Within r2SCAN + T-matrix and Boltzmann transport, an oxygen substitutional on arsenic (OAs) in zinc-blende gallium monoarsenide in F-43m (uncharged, unpaired electrons: 1, O shifted off its ideal site, 1E20 defects per cm³) (remark: this method missed its lab check; leaves out scattering by the defect's spin or reorientation) is found to have a lattice thermal conductivity at 300 K with a boundary scattering length of 20 nm of 5.27 W/(m·K), a lattice thermal conductivity at 300 K with a boundary scattering length of 100 nm of 9.41 W/(m·K) and a lattice thermal conductivity at 300 K with a boundary scattering length of 1000 nm of 14.6 W/(m·K).

Within DFT-r2SCAN, polar orthorhombic HfO2 (space group Pca2_1) with 6.25% of the cations replaced by Lu and 6.25% by Nb (zero stress, single Hf28Lu2Nb2O64 SQS cell, homogeneous polarization switching with polar and spacer layers interchanged) (remark: not checked against measurements) is found to have an energy of the switched state referenced to the as-built state, dopants staying on the same sites of -1.0 meV per formula unit and a P_s = ΔP/2 along the c axis of 52.1 μC/cm².

Within ωB97M-V//ωB97X-D3(BJ), gaseous ScH(vinyl) (name: hydrido(vinyl)scandium) (remark: not checked against measurements; spin-contaminated) is found to have an electron affinity E(optimized neutral) − E(optimized anion) of 0.54 eV.

Within rev-vdW-DF2, an adlayer of Cp on Si-terminated tetragonal WSi2(112) (1.66 nm² surface supercell) is found to have a work function at an adsorbate density of 4.2 nm⁻² of 4.45 eV, an adsorbate Bader charge, averaged over the adlayer, at 4.2 adsorbates/nm² of -0.61 e, a work function at an adsorbate density of 4.8 nm⁻² of 4.39 eV and an adsorbate Bader charge, averaged over the adlayer, at 4.8 adsorbates/nm² of -0.62 e.

the gas-phase electron-impact dissociative ionization e + PdO2 → PdO⁺ + O + 2e was studied in B2GP-PLYP-D3(BJ)//ωB97X-D3(BJ) (remark: not checked against measurements; a ground state's spin is unsure), where its thermochemical threshold at 0 K equals 11.33 eV.

Within DFT-r2SCAN, an O atom (bonded to 3 Ga; 2.52 Å from the defect) at an O vacancy (charge +2; the missing O was bonded to 3 Ga; nearest metals Ga at 2.2 Å, Ga at 2.4 Å, Ga at 2.7 Å, Ga at 3.4 Å and Ga at 3.5 Å) in am-Ga2O3 (remark: such values missed their lab check; a learned potential made the glass) is found to have a C_Q(¹⁷O) of 4.70 MHz and a η (EFG) of 0.26.

An yttrium substitutional on silicon (YSi) in hafnon (hafnium(IV) silicate) was studied in DFT-r2SCAN (remark: this charge state isn't settled), where its Bader charge on Y for defect charge state q = +3 equals 2.15 e, its Bader charge on Y for defect charge state q = +2 equals 2.17 e and its Bader charge on Y for defect charge state q = -1 equals 2.15 e.

The reaction Cl* + H* → HCl(g) (recombinative desorption) at the two atoms of one dimer (Si-Cl and Si-H) on H-passivated Si(001)-2×1, except at the reaction site, with a single Ge atom in the closest non-bonded top-layer site of the same type (surface cell area 2.36 nm²) was studied in HSE06-D3(BJ)//r2SCAN+rVV10 with a CCSD(T) cluster correction (remark: r2SCAN+rVV10 missed its lab check on barriers; a lower path may exist; no saddle was found), where its activation energy barrier (E_a) equals 2.99 eV.

Tricarbonyl(trimethylenemethane)ruthenium adsorbed on a full inhibitor layer of aniline (bound by aniline + OH* → C6H6N* + H2O; 4.2 per nm²), less one molecule per cell, on amorphous HfO2 with 6.7 OH/nm² (1.19 nm² surface unit cell) was studied in transition-state theory on optB88-vdW//r2SCAN+rVV10 (remark: not checked against measurements; one patch of a glass that a learned potential made; with estimated vibrations), where its log10 of the molecular desorption rate constant in s⁻¹ at 150 °C equals 10.5, its log10 of the molecular desorption rate constant in s⁻¹ at 250 °C equals 11.9 and its log10 of the molecular desorption rate constant in s⁻¹ at 350 °C equals 12.8.

Within ωB97X-D3(BJ), the reactant complex (RC) of the protolysis TiBr4(g) + H2O2(g) → Ti(OOH)Br3(g) + HBr(g) (2S+1 = 1) is found to have a ΔS(298 K, 1 bar) relative to separated reactants of -143.6 J/(mol K) and a q_Hirshfeld (first reactant fragment) of -0.13 e.

Within PBE0-D3(BJ)/SMD//B3LYP-D4, the aqueous cleavage of the Ta-O bond of TaO(OH)2-OTaO(OH)2 (a cluster model of Ta2O5) by water (3 further explicit waters, in pure water, hydrolysis) (remark: this method missed its lab check; includes the metal's uptake of water; the metal may hold too few waters; forms with a further bridge, which can be much lower, were left out) is found to have a Gibbs free energy of the reactant complex relative to the separated reactants at 25 °C of -52.8 kJ/mol, a free energy barrier to Ta–O bond breaking measured from the isolated reactants at 25 °C of 4.3 kJ/mol and a Gibbs free energy of the product complex relative to the separated reactants at 25 °C of -33.8 kJ/mol.

Within r2SCAN on HSE06 geometries, As on C's site next to a vacancy of C in C in Fd-3m (charge 0, spin 1/2, about C2h symmetry, nucleus: C with 4 C at 1.54 to 1.56 Å, 1.54 Å from the atom with the most spin, mean of 4 alike) is found to have a net unpaired spin inside the atomic Voronoi polyhedron of 0.000 electrons.

Within ωB97M-V//ωB97X-D3(BJ), the process TaI(g) + e⁻ → Ta(g) + I⁺(g) + 2e⁻ (remark: not checked against measurements; includes a large, rough spin-orbit shift; a ground state's spin is unsure; an atom's spin-orbit lowering may be too small) is found to have a thermochemical threshold at 0 K of 12.50 eV.

The reaction Hf* + 4 F* + 3 Sn(acac)2(g) → Hf vacancy + HfF(acac)3(g) + 3 SnF(acac)(g) at a top Hf atom (originally bonded to 6 F) on (100) HfF4 (surface unit cell of 1.52 nm²) was studied in r2SCAN+rVV10 (remark: this method missed its lab check on which materials etch), where its net reaction energy per atom removed equals 2.65 eV.

a single Sn dopant replacing a host atom 2.2 Å under the W(110) surface was studied in BEEF-vdW on rescaled rev-vdW-DF2 geometries (remark: the same calculation in rev-vdW-DF2 missed its lab check on pure metals), where its ΔE_sub for host + α-Sn(s) → Sn-substituted host + W(s) equals 2.05 eV and its segregation energy E_seg with respect to the same type of site at a depth of 4.4 Å (negative if this site is favoured) equals 0.17 eV.

Within ωB97M-V//r2SCAN+rVV10, the reaction C3H7Cl2OSi* + H2 → C3H8Cl2OSi + H* at a full inhibitor layer of trichloro(propyl)silane (bound by Si(nPr)Cl3 + H* → SiC3H7Cl2* + HCl; 2.7 per nm²) on amorphous Al2O3 with 7.2 OH per nm² (1.11 nm² cell) (remark: r2SCAN+rVV10 missed its lab check on layers' densities and losses; one patch of a glass that a learned potential made; the slab has a lower form) is found to have a reaction barrier from the adsorbed state of 2.28 eV, a transition-state energy referenced to the reactants at infinite separation of 2.14 eV, a reaction energy to the adsorbed products, relative to the separated reactants of 2.01 eV, an energy of the separated products relative to the separated reactants of 2.51 eV and a desorption energy of the gaseous by-product of 0.49 eV.